a free-standing (-111) film of 6 cation layers cut from monoclinic (P21/c) ZrO2, bare, doped with 1 Si for Zr per 44 Å² cell, dopants in the second cation layer
functional: PBEsol on r2SCAN+rVV10 geometries
remark: the same calculation in r2SCAN+rVV10 missed its lab check
energy change on moving Si from the middle of the film to this site (negative if favorable): -0.114 eV per Si

aqueous cleavage of the Ge-Si bond of GeH-Si at a corner of a ten-atom cage cut from silicon and capped with H, as on a (111) face, with Si elsewhere (a cluster model of SiGe) by OH⁻, 3 more waters included explicitly, 1 mol dm⁻³ etchant, proceeds directly with no adduct
functional: LC-ωPBE-D3(BJ)/SMD//B3LYP-D4
remark: this method missed its lab check; no saddle was found, so a constrained structure stands in for it
TS1 Gibbs energy at 25 °C referenced to the separated reactants (germanium–oxygen bond formation, germanium–silicon bond cleavage and hydrogen transfer): 146.9 kJ/mol

hydrolysis of the Si–O bond of Si(CH3)(OH)2-OSiH3 (a low-k organosilicate cluster model) in aqueous solution, associative route in pure H₂O, 3 explicit waters in addition to the reactants
functional: r2SCAN-D4/SMD//B3LYP-D4
remark: this method missed its lab check
largest free energy barrier at 25 °C measured from the reactants or any preceding minimum: 94.2 kJ/mol
log10(k_Eyring/s⁻¹) per bond at 25 °C in pure water: -3.7

amorphous InGaZnO4 with 6.9 OH per nm², reaction OH* + N2H4 → NHNH2* + H2O (surface group's replacement), 1.16 nm² cell
functional: r2SCAN+rVV10
remark: one patch of a glass that a learned potential made
TS bond length of the new H-O bond: 1.22 Å
TS bond length of the new Ga-N bond: 2.05 Å
TS bond length of the scissile N-H bond: 1.29 Å
TS bond length of the scissile Ga-O bond: 2.09 Å
lower bound on the imaginary frequency of the transition state: 995 cm⁻¹

alpha-aluminium oxide (space group R-3c), Fe_Al, charge +2, spin 3/2, about C3 symmetry, nucleus: Al with 6 O at 1.82 to 2.03 Å, 2.84 Å from the atom with the most spin, mean of 3 alike
functional: r2SCAN on HSE06 geometries
²⁷Al quadrupolar coupling constant: -2.75 MHz
integrated spin magnetization in the atom's Voronoi volume: 0.003 electrons

rhodium monosilicide (space group P213), N_i
functional: PBEsol
remark: not checked against measurements
defect formation energy relative to the lowest-energy N site at the Rh-rich limit where a native defect becomes spontaneous: 0.52 eV
defect formation energy relative to the lowest-energy N site at the Si-rich limit where a native defect becomes spontaneous: 0.81 eV
defect formation energy relative to the lowest-energy N site, with chemical potentials halfway between their extremes: 0.00 eV

commensurately strained In0.5Al0.5As on (001) In0.5Ga0.5As, model's 40 As atoms bonded to two Ga and two In in the In0.5Ga0.5As in a stack
functional: PBEsol on HSE06 geometries
remark: atoms' shifts narrowly missed their lab check; one small model of the interface; the alloy is an ordered stand-in
mean initial-state As 3d binding energy shift relative to the average in the In0.5Ga0.5As interior: 0.00 eV
min. initial-state As 3d CLS (vs. In0.5Ga0.5As interior average): 0.00 eV
highest initial-state contribution to the As 3d XPS shift from the mean line inside the In0.5Ga0.5As: 0.00 eV

5-layer-thick WS2 film stacked AbA-BcB-AbA-CaC-AbA, stacking order: bottom → top, anions: uppercase
functional: LDA
remark: not checked against measurements
lattice constant (fixed at the monolayer value): 3.131 Å
Δφ (electrostatic potential in vacuum, above minus below): -2.3 mV
out-of-plane 2D polarization (positive upward): -0.020 pC/m

gas-phase reaction InH2(SH) → InH2 + SH
functional: a collision-limit estimate on CCSD(T)//PBE0-D3(BJ)
remark: not checked against measurements
log10 of an upper bound on the high-pressure rate constant in s⁻¹ at 200 °C: -19.2
log10 of an upper bound on the high-pressure rate constant in s⁻¹ at 300 °C: -12.9
log10 of an upper bound on the high-pressure rate constant in s⁻¹ at 400 °C: -8.5

Co (space group Fm-3m), free-standing 0.69 nm thick (100) film, 4 atomic layers
functional: RPBE on rescaled PBEsol geometries
remark: a lower magnetic state may have been missed
density of states at the Fermi level: 1.16 states/(eV atom)

MoAl3 (space group C2/m)
functional: RPBE//rev-vdW-DF2
remark: on a k-mesh that can miss the band edges
calculated band-gap energy: 0.04 eV
observed: MoAl3 (phase not stated): band gap = 0 eV (metallic, no gap)

4H-carborundum, F_C, 4H polytype, charge +2, spin 1/2, on the quasi-cubic site of C, about Cs symmetry, nucleus: F with 2 Si at 1.87 to 1.90 Å, part of the defect, 2.5 Å from the atom with the most spin
functional: r2SCAN on HSE06 geometries
remark: this charge is never the stable one; in a test radical the isotropic part was over 25% off the all-electron value
a_iso(¹⁹F): 1861 MHz
anisotropic ¹⁹F hyperfine constant b (A∥ = a + 2b): 55.2 MHz

gaseous As(CF3), name: (trifluoromethyl)arsenic
functional: ωB97M-V//ωB97X-D3(BJ)
E(cation, rearranged minimum) − E(cation, neutral geometry): -1.43 eV
energy change of the anion on relaxation from the neutral geometry: -0.12 eV

Te at the Σ5 (310)[001] symmetric tilt grain boundary in fcc Cu, one solute atom per 0.81 nm²
functional: RPBE
remark: only its sign in r2SCAN was checked against measurements
change in ideal work of separation per segregant atom, Rice-Wang thermodynamic model, segregant at its most favourable site on either fracture surface (negative if embrittling): -1.81 eV

reaction Pt(Cp)* + H* → Pt* + CpH* on Si-terminated PtSi(011) (axes b < a < c)
functional: rev-vdW-DF2
remark: this method puts whole depositions too far uphill
reaction energy relative to isolated adsorbed species, without coadsorbate interactions: 0.10 eV

surface reaction Mo(HF)N(ads) → MoN(ads) + HF(ads) on Mo/N-terminated β-Mo2N(001)
functional: harmonic transition-state theory on RPBE//rev-vdW-DF2
log10 of the forward rate coefficient in s⁻¹ at 200 °C: 9.4
log10 of the forward rate coefficient in s⁻¹ at 300 °C: 10.1
log10 of the forward rate coefficient in s⁻¹ at 400 °C: 10.7
log10 of the reverse rate constant in s⁻¹ at 300 °C, per site at unit coverages: 13.1

*CH3NH → *CH2NH + *H on theta-CuAl2(001) (Al-terminated)
functional: RPBE//rev-vdW-DF2
remark: not checked against measurements
reaction energy relative to isolated adsorbed species, without coadsorbate interactions: 0.12 eV

4H-metallic silver (space group P63/mmc)
functional: PBEsol + Boltzmann transport
ρa(295 K), phonon-limited: 1.82 μΩ·cm
phonon-limited electrical resistivity along c at 295 K: 1.73 μΩ·cm
average electrical resistivity over crystal directions at 295 K, phonon scattering only: 1.79 μΩ·cm

amorphous In-Ga-Zn oxide (In:Ga:Zn = 2:1:3), Zn atom (bonded to 5 O; 3.02 Å from the defect) at an O vacancy holding one H (charge +1; as H on metal; the missing O was bonded to 1 In and 2 Zn; nearest metals Zn at 2.0 Å, Zn at 2.2 Å, In at 2.5 Å, Zn at 3.0 Å and In at 3.1 Å)
functional: HSE06 on r2SCAN geometries
remark: such values missed their lab check; a learned potential made the glass
⁶⁷Zn NMR quadrupolar coupling parameter C_Q: -21.7 MHz

the reaction NH2* → NH* + H* on Rh(211)
functional: harmonic transition-state theory on rev-vdW-DF2
remark: this method missed its lab check on barriers
log10 of the forward rate coefficient in s⁻¹ at 200 °C: 2.0
log10 of the forward rate coefficient in s⁻¹ at 300 °C: 4.0
log10 of the forward rate coefficient in s⁻¹ at 400 °C: 5.4
log10 of the reverse rate constant in s⁻¹ at 300 °C, per site at unit coverages: 4.7

the reaction HCOOH* → HCO* + OH* on Mo(110) precovered with 10.7 O per nm², 1.12 nm² cell
functional: r2SCAN+rVV10//rev-vdW-DF2
remark: the same calculation in rev-vdW-DF2 missed its lab check on clean surfaces' barriers; the layer rearranges into a lower form than its reference; the layer has a lower arrangement that the search missed; the barrier may be far too high, as the path may not begin at the reactant's lowest pose; counts from the reactant's rearranged layer; the top may be too high, as its layer is in a higher form than the reactant's
energy barrier for the surface reaction from the adsorbed initial state: 0.85 eV

amorphous MoO3 with 4.1 OH/nm² (model of the native oxide on Mo), reaction O-[C6H11]* + MoCl5 → O-MoCl4* + [C6H11]Cl at a full inhibitor layer of 3-hexyne (bound by hexyne + H* → C6H11*; 2.7 per nm²), less one molecule per cell,, 1.46 nm² supercell
functional: HSE06-D3(BJ)//r2SCAN+rVV10
remark: not checked against measurements; from a constrained structure, not a true saddle; one patch of a glass that a learned potential made
ETS − E(separated reactants): 1.12 eV
barrier height measured from the adsorbed state: 1.65 eV

amorphous indium-gallium oxide (1:5 In:Ga), O atom (neighbours Ga at 1.83 Å (which has 4 O), Ga at 1.97 Å (5 O), In at 2.11 Å (4 O); 5.81 Å from the defect) at an O vacancy holding one H (charge 0; as H on metal; the missing O was bonded to 3 Ga; nearest metals Ga at 1.8 Å, Ga at 1.8 Å, Ga at 2.4 Å, Ga at 3.4 Å and Ga at 3.5 Å)
functional: LAK on r2SCAN geometries
remark: a learned potential made the glass; this form is never the stable one in HSE06
l = 0 component of the spin population in the atom's PAW augmentation sphere: 0.006 electrons
p-orbital spin population in the atom's PAW sphere: 0.070 electrons

Sb in place of one Si atom in the top plane of the Si-terminated Mo3Si(110) surface
functional: RPBE on rescaled rev-vdW-DF2 geometries
remark: the same calculation in rev-vdW-DF2 missed its lab check on pure metals
ΔE for host + SbH3(g) → host with Sb in place of one Si + 3/2 H2(g) + Si(s): -1.44 eV
segregation energy relative to the equivalent site 3.2 Å below the surface (negative if this site is favored): -2.33 eV

bare Ru(0001), reaction [C2H5O]* + HfCp(NMe2)3 → NMe2* + [C2H5O]Hf(C5H5)(NMe2)2 (HfCp(NMe2)3 = (cyclopentadienyl)tris(dimethylamido)hafnium) at a full inhibitor layer of ethanol (bound by EtOH → C2H5O* + ½ H2; 5.7 per nm²), 1.57 nm² cell, gas at 10 Pa
functional: transition-state theory on r2SCAN+rVV10
remark: not checked against measurements; a lower path may exist; an inhibitor lifts off the surface, over an unknown barrier; from a constrained structure, not a true saddle; with estimated vibrations
log10(A / s⁻¹) for the reaction from the adsorbed state at 250 °C: 8.4
log10(k/s⁻¹) from the adsorbed state at 250 °C: -6.0

hydrogenated amorphous silicon nitride (a-SiN:H, 20 at.% H, Si44N62H26 supercell), one HF molecule, site of lowest insertion energy in one supercell, nearest atom of the unperturbed glass 1.92 Å from its center, tightest contact H–N 1.45 Å
functional: rev-vdW-DF2 on r2SCAN+rVV10 geometries
remark: not checked against measurements; the glass is a bond-switching model; for the intact gas, which may also react with the glass
gas insertion energy E_ins (w.r.t. the free gas, negative for binding): -0.72 eV

tetragonal PbTiO3 (space group P4mm), Ge on Pb's site
functional: DD-RSH-CAM
remark: a further charge may be stable
maximum stable charge state: 2 e
lowest stable defect charge state: 0.00 e

gaseous Al(hfac)I2, 10 Pa in 100 Pa of N2, hfac: hexafluoroacetylacetonate
functional: unimolecular rate theory on PBE0-D3(BJ)
remark: the same calculation in ωB97M-V missed its lab check on main-group rates
log10 of the upper limit to the total single-step unimolecular decomposition rate in s⁻¹ at 100 °C: -22.1
log10 of the upper limit to the total single-step unimolecular decomposition rate in s⁻¹ at 200 °C: -13.9
log10 of the upper limit to the total single-step unimolecular decomposition rate in s⁻¹ at 300 °C: -8.5
log10 of the upper limit to the total single-step unimolecular decomposition rate in s⁻¹ at 400 °C: -4.7
lower bound on the temperature at which the total one-step unimolecular decomposition rate reaches 0.01 s⁻¹: 500 °C

bare (100) face of TiN, reaction [C2H3O2]* + Ru(C6H6)(chd) → [C2H3O2]Ru(C6H6)* + chd (Ru(C6H6)(chd) = (benzene)(1,3-cyclohexadiene)ruthenium) at a full inhibitor layer of acetic acid (bound by AcOH → C2H3O2* + ½ H2; 5.6 per nm²), less one molecule per cell,, 1.78 nm² surface unit cell, gas-phase pressure of 10 Pa
functional: transition-state theory on optB88-vdW//r2SCAN+rVV10
remark: not checked against measurements; from a constrained structure, not a true saddle; its electronic state is in doubt; the final products' energy is unknown; with estimated vibrations
log10(r_net / s⁻¹) per site at 150 °C, competing reactions neglected: -35.7
log10(r_net / s⁻¹) per site at 250 °C, competing reactions neglected: -29.0
log10(r_net / s⁻¹) per site at 350 °C, competing reactions neglected: -24.5

amorphous SiO2 with 4.1 OH per nm², reaction O-[C4H12NSi]* + Hf(OtBu)4 → O-Hf(OtBu)3* + [C4H12NSi]OtBu (Hf(OtBu)4 = tetrakis(tert-butoxo)hafnium) at a full inhibitor layer of bis(dimethylamino)dimethylsilane (bound by SiMe2(NMe2)2 + H* → SiC4H12N* + C2H7N; 2.1 per nm²), 1.45 nm² cell
functional: ωB97M-V//r2SCAN+rVV10
remark: not checked against measurements; one patch of a glass that a learned potential made; the slab has a lower form
ETS − E(separated reactants): 1.57 eV
reaction energy to the adsorbed products, relative to the separated reactants: 0.75 eV
ΔE_rxn (separated reactants → separated products): 0.10 eV

wurtzite Al0.67Sc0.33N with Ca on 8.33% of the cation sites and Si on 8.33% of the cation sites, stress-free, one quasi-random Al24Sc16Si4Ca4N48 cell
functional: HSE06
remark: not checked against measurements
unit-cell parameter a: 3.306 Å
lattice constant c: 5.045 Å

clean Ge(001)-(2×1) surface, reaction GeH4(g) → GeH3* + H* (dissociative adsorption; GeH3 goes to the Ge atom and H to the Ga atom) at the two atoms of one dimer (bare Ge and bare Ga), 2.56 nm² surface cell
functional: transition-state theory on RPBE//r2SCAN+rVV10
remark: r2SCAN+rVV10 missed its lab check on barriers; a lower path may exist
decadic logarithm of the rate per available site in 1/s, from the gas phase over the barrier, at 1 Torr and 300 °C: -5.2
decadic logarithm of the rate per available site in 1/s, from the gas phase over the barrier, at 1 Torr and 400 °C: -3.9
decadic logarithm of the rate per available site in 1/s, from the gas phase over the barrier, at 1 Torr and 500 °C: -3.0